Calculated properties

[LAK on r2SCAN geometries] amorphous InGaZnO4 quenched at 3 K/ps, O atom (bonded to 1 In, 1 Ga and 1 Zn; 3.29 Å from the defect) at an O vacancy (charge 0; the missing O was bonded to 2 In, 1 Ga and 1 Zn; nearest metals Zn at 1.5 Å, In at 1.9 Å, Ga at 2.1 Å, In at 3.0 Å and Ga at 3.6 Å) (remark: such values missed their lab check; a learned potential made the glass; includes a lasting rearrangement of the glass): oxygen-17 quadrupolar coupling C_Q = 4.61 MHz
[DFT-PBEsol] (-111) facet of monoclinic HfO2 hydroxylated to 2.3 terminal and 2.3 bridging OH sites per nm², band of the bend of OH bonded to two Hf (the highest in wavenumber of 3 such; one mode per cell) at the reacting site before the step O-HfCl3* + H2O → O-HfCl2(OH)* + HCl (earlier: HfCl4 binds at O-H and loses Cl as HCl), lateral cell size 1.3 nm² (remark: not checked against measurements; rough, from few k-points): IR intensity per cell summed over both in-plane directions = 230 km/mol
[transition-state theory on PBE0-D3(BJ)] gas-phase reaction PtMe2(cod) + H2O → PtMe(OH)(cod) + CH4, cod: 1,5-cyclooctadiene (remark: not checked against measurements; the barrier from the reactants' complex may be much higher): decadic logarithm of the rate per molecule (s⁻¹) at T = 200 °C with 100 Pa of the co-reactant = -11.7, decadic logarithm of the rate per molecule (s⁻¹) at T = 300 °C with 100 Pa of the co-reactant = -9.2, decadic logarithm of the rate per molecule (s⁻¹) at T = 400 °C with 100 Pa of the co-reactant = -7.5
[optB86b-vdW on r2SCAN geometries] cubic TiN in Fm-3m, Co diffusion by exchange with a vacancy, occupying the Ti lattice site, associated with a missing Ti atom (remark: the same calculation in r2SCAN missed its lab check): Q at fixed vacancy concentration = 3.01 eV
[harmonic transition-state theory on rev-vdW-DF2] cyclo[C(CHCH2)CHCHCHCH]* → cyclo[C(CHCH)CHCHCHCH]* + H* on Rh(211) (remark: this method missed its lab check on barriers): lg(k_fwd/s⁻¹) at 200 °C = 6.3, lg(k_fwd/s⁻¹) at 300 °C = 7.5, lg(k_fwd/s⁻¹) at 400 °C = 8.3, log10 kb (s⁻¹ per site, unit coverages) at 300 °C = 8.6
[r2SCAN (VASP)] cubic Si in Fd-3m, Pb_Si at the (111) intrinsic stacking fault, in the q = 0 charge state: relaxation volume far from the fault = 14.2 Å3
[ωB97M-V//ωB97X-D3(BJ)] gas-phase dissociation AlCl2(NEtMe) → AlCl2 + NEtMe (remark: not checked against measurements): dissociation energy at 0 K = 4.01 eV
[r2SCAN+rVV10] gaseous pivalic acid (tBuCOOH), O atom (bonded to C), free molecule: bond distance R(O–C) = 1.20 angstrom
[HSE06 (partly with r2SCAN force constants) + T-matrix and Boltzmann transport] zincblende InP in F-43m, In-site W, defect charge +1, spin moment 2 μB, phonon-electron scattering not included (remark: the same calculation in r2SCAN missed its lab check on dopants that give free carriers; the defect's scattering is probably a little low; leaves out scattering by the defect's spin or reorientation): defect concentration giving ΔκL/κL,0 = −10% at 300 K = 9e+18 per cm³, defect concentration giving ΔκL/κL,0 = −50% at 300 K = 1.2e+20 per cm³
[a collision-limit estimate on ωB97M(2)//PBE0-D3(BJ)] the gas-phase reaction CuCp2 → CuCp + Cp (remark: not checked against measurements): upper-bound log10 k(p→∞) at 200 °C, with k in s⁻¹ = -4.8, upper-bound log10 k(p→∞) at 300 °C, with k in s⁻¹ = -0.7, upper-bound log10 k(p→∞) at 400 °C, with k in s⁻¹ = 2.1
[LC-ωPBE-D3(BJ)/SMD//B3LYP-D4] the aqueous cleavage of the Si-N bond of Si(NHSiH3)2(OH)-NHSiH3 (a cluster model of silicon nitride) by NH3, 3 further explicit waters, etchant at 1 mol/L, associative path (remark: this method missed its lab check; in ωB97M-V/SMD it lies below a neighboring minimum, so is no barrier from that side): Gibbs energy of the Si–N cleavage transition state (TS2) at 25 °C measured from the reactants at infinite separation = 78.6 kJ/mol
[DFT (r2SCAN)] hcp Ru in P63/mmc, Mn–vacancy pair, in the most stable geometry along its diffusion pathway (remark: a rival form or path lies close; the same calculation in PBEsol missed its lab check): minimum principal component of the elastic dipole tensor (positive = expansive) = -9.3 eV, middle principal value of the elastic dipole tensor Pij (positive = expands the crystal) = -9.2 eV, largest eigenvalue of the defect force-dipole tensor (positive when the defect expands the lattice) = -6.7 eV
[r2SCAN ΔSCF on r2SCAN+rVV10 geometries] AlN(0001) surface with 3/4 of the topmost Al atoms terminated by NH2 and the remaining 1/4 by NH3, O atom (in C2H3O2, which has no bond to the surface; bonded to C; accepting 2 H bonds from N; one of 2 alike) of reacted acetic acid (split into C2H3O2 (with no bond to the surface) and H (on N)), surface coverage 1.00 nm⁻² (remark: its lab check passed, but had no case like this; the slab has an unscreened polarization field; the slab's own field lowers the top's lines by roughly 0.55 eV against the substrate's; other products may be lower): O 1s XPS peak position on a binding-energy scale zeroed at the adsorbate-free surface's vacuum level and calibrated with one measured line = 534.55 eV
[DFT (r2SCAN)] heavily doped Si (Fd-3m) with Ge substituting for 1.85% of the host atoms (9.2×10²⁰ cm⁻³), neutral impurities periodically arranged on sites of -43m symmetry, cell dimensions from r2SCAN for the undoped crystal (remark: not checked against measurements): interatomic distance from Ge averaged over its first nearest neighbors (1NN) = 2.389 angstrom, distance of Ge from the ideal lattice position = 0.00 angstrom, average nearest-neighbor distance of the replaced atom in the undoped crystal = 2.357 angstrom
[transition-state theory on PBE0-D3(BJ)] gas-phase reaction Si(nPr)Cl3 + H2O → Si(nPr)Cl2(OH) + HCl (remark: not checked against measurements; the barrier from the reactants' complex may be much higher): decadic logarithm of the rate per molecule (s⁻¹) at T = 200 °C with 100 Pa of the co-reactant = -6.1, decadic logarithm of the rate per molecule (s⁻¹) at T = 300 °C with 100 Pa of the co-reactant = -4.7, decadic logarithm of the rate per molecule (s⁻¹) at T = 400 °C with 100 Pa of the co-reactant = -3.7
[transition-state theory on r2SCAN+rVV10] Ga2O3 in the amorphous state, one H2 molecule, at one supercell's bottleneck, ringed by 5 Ga and 5 O atoms and centred 1.83 Å from the nearest atom of the empty host, with a closest H–O contact of 1.72 Å (remark: not checked against measurements; a learned potential made the glass; bonds of the glass change; for the intact gas, which may also react with the glass; uncertain by an order of magnitude or more; a real film may be far more permeable): log_10 of the 25 °C dilute-gas permeability through that cell, expressed in mol s⁻¹ m⁻¹ Pa⁻¹ = -43.8, log_10 of the 200 °C dilute-gas permeability through that cell, expressed in mol s⁻¹ m⁻¹ Pa⁻¹ = -32.7, log_10 of the 400 °C dilute-gas permeability through that cell, expressed in mol s⁻¹ m⁻¹ Pa⁻¹ = -27.2